* CaPtTeO6 in P312: r2SCAN maximum longitudinal piezoelectric stress coefficient 0.22 C m⁻², effective d_33 along the optimum direction 1.8 pC/N, maximum shear piezoelectric coefficient d 3.7 pC/N, abs(d_h) 0.0 pC/N, largest longitudinal open-circuit electric field per unit uniaxial stress 19.9 mV m/N, maximum thickness-mode electromechanical coupling coefficient k_t² 0.2 %
* Gd5Y11O24 in P1: r2SCAN and HSE06 maximum longitudinal piezoelectric stress coefficient 0.04 C m⁻², effective d_33 along the optimum direction 0.2 pC/N, maximum shear piezoelectric coefficient d 0.2 pC/N, abs(d_h) 0.2 pC/N, largest longitudinal open-circuit electric field per unit uniaxial stress 1.5 mV m/N, maximum thickness-mode electromechanical coupling coefficient k_t² 0.0 %
* La3MnAlS7 in P63: r2SCAN and HSE06 maximum longitudinal piezoelectric stress coefficient 1.75 C m⁻², effective d_33 along the optimum direction 49.0 pC/N, maximum shear piezoelectric coefficient d 51.1 pC/N, abs(d_h) 15.6 pC/N, largest longitudinal open-circuit electric field per unit uniaxial stress 167 mV m/N, maximum thickness-mode electromechanical coupling coefficient k_t² 18.0 %
* BaCaZnAs2 in Cmc21: r2SCAN+rVV10 and r2SCAN maximum longitudinal piezoelectric stress coefficient 1.02 C m⁻², effective d_33 along the optimum direction 22.5 pC/N, maximum shear piezoelectric coefficient d 30.8 pC/N, abs(d_h) 6.5 pC/N, largest longitudinal open-circuit electric field per unit uniaxial stress 118 mV m/N, maximum thickness-mode electromechanical coupling coefficient k_t² 9.0 %
* BaCu(SeO3)2 in Pmn21: r2SCAN and HSE06 maximum longitudinal piezoelectric stress coefficient 0.47 C m⁻², effective d_33 along the optimum direction 5.6 pC/N, maximum shear piezoelectric coefficient d 13.1 pC/N, abs(d_h) 4.8 pC/N, largest longitudinal open-circuit electric field per unit uniaxial stress 65.1 mV m/N, maximum thickness-mode electromechanical coupling coefficient k_t² 2.8 %
* FeSeS in Pmn21: r2SCAN maximum longitudinal piezoelectric stress coefficient 0.21 C m⁻², effective d_33 along the optimum direction 0.7 pC/N, maximum shear piezoelectric coefficient d 1.0 pC/N, abs(d_h) 1.3 pC/N, largest longitudinal open-circuit electric field per unit uniaxial stress 4.0 mV m/N, maximum thickness-mode electromechanical coupling coefficient k_t² 0.1 %
* GeSiS4 in I-4: r2SCAN maximum longitudinal piezoelectric stress coefficient 0.07 C m⁻², effective d_33 along the optimum direction 2.1 pC/N, maximum shear piezoelectric coefficient d 10.3 pC/N, abs(d_h) 0.0 pC/N, largest longitudinal open-circuit electric field per unit uniaxial stress 30.9 mV m/N, maximum thickness-mode electromechanical coupling coefficient k_t² 0.1 %
* Mg4B6O12S in I-43m: r2SCAN maximum longitudinal piezoelectric stress coefficient 0.46 C m⁻², effective d_33 along the optimum direction 2.7 pC/N, maximum shear piezoelectric coefficient d 4.6 pC/N, abs(d_h) 0.0 pC/N, largest longitudinal open-circuit electric field per unit uniaxial stress 38.0 mV m/N, maximum thickness-mode electromechanical coupling coefficient k_t² 1.1 %
* ZnMnCr4S8 in F-43m: r2SCAN and HSE06 maximum longitudinal piezoelectric stress coefficient 0.08 C m⁻², effective d_33 along the optimum direction 0.8 pC/N, maximum shear piezoelectric coefficient d 1.4 pC/N, abs(d_h) 0.0 pC/N, largest longitudinal open-circuit electric field per unit uniaxial stress 8.8 mV m/N, maximum thickness-mode electromechanical coupling coefficient k_t² 0.0 %
* CdGaSbTe in R3m: r2SCAN+rVV10 and r2SCAN maximum longitudinal piezoelectric stress coefficient 0.10 C m⁻², effective d_33 along the optimum direction 1.9 pC/N, maximum shear piezoelectric coefficient d 4.0 pC/N, abs(d_h) 1.2 pC/N, largest longitudinal open-circuit electric field per unit uniaxial stress 14.4 mV m/N, maximum thickness-mode electromechanical coupling coefficient k_t² 0.1 %
* Ga2Te3 in I41md: r2SCAN+rVV10 and r2SCAN maximum longitudinal piezoelectric stress coefficient 0.09 C m⁻², effective d_33 along the optimum direction 2.2 pC/N, maximum shear piezoelectric coefficient d 4.9 pC/N, abs(d_h) 1.9 pC/N, largest longitudinal open-circuit electric field per unit uniaxial stress 26.6 mV m/N, maximum thickness-mode electromechanical coupling coefficient k_t² 0.3 %
* K2Ca2(CO3)3 in R3: r2SCAN maximum longitudinal piezoelectric stress coefficient 0.45 C m⁻², effective d_33 along the optimum direction 15.6 pC/N, maximum shear piezoelectric coefficient d 31.3 pC/N, abs(d_h) 0.6 pC/N, largest longitudinal open-circuit electric field per unit uniaxial stress 184 mV m/N, maximum thickness-mode electromechanical coupling coefficient k_t² 3.9 %
* RbVO(PO4) in P212121: r2SCAN+U and HSE06 maximum longitudinal piezoelectric stress coefficient 0.07 C m⁻², effective d_33 along the optimum direction 1.5 pC/N, maximum shear piezoelectric coefficient d 3.2 pC/N, abs(d_h) 0.0 pC/N, largest longitudinal open-circuit electric field per unit uniaxial stress 32.4 mV m/N, maximum thickness-mode electromechanical coupling coefficient k_t² 0.1 %
* BaGa2Se4 in I422: r2SCAN+rVV10 and r2SCAN maximum longitudinal piezoelectric stress coefficient 0.00 C m⁻², effective d_33 along the optimum direction 0.0 pC/N, maximum shear piezoelectric coefficient d 6.5 pC/N, abs(d_h) 0.0 pC/N, largest longitudinal open-circuit electric field per unit uniaxial stress 0.0 mV m/N, maximum thickness-mode electromechanical coupling coefficient k_t² 0.0 %
* CaInF3 in R3m: r2SCAN maximum longitudinal piezoelectric stress coefficient 0.97 C m⁻², effective d_33 along the optimum direction 56.7 pC/N, maximum shear piezoelectric coefficient d 61.8 pC/N, abs(d_h) 27.7 pC/N, largest longitudinal open-circuit electric field per unit uniaxial stress 368 mV m/N, maximum thickness-mode electromechanical coupling coefficient k_t² 24.0 %
* BaSn2O3 in C2: r2SCAN maximum longitudinal piezoelectric stress coefficient 0.50 C m⁻², abs(d_h) 4.7 pC/N, largest longitudinal open-circuit electric field per unit uniaxial stress 132 mV m/N, maximum thickness-mode electromechanical coupling coefficient k_t² 3.2 %, largest effective transverse piezoelectric coefficient of a clamped film 0.41 C m⁻², highest figure of merit for piezoelectric energy harvesting 1.4 GPa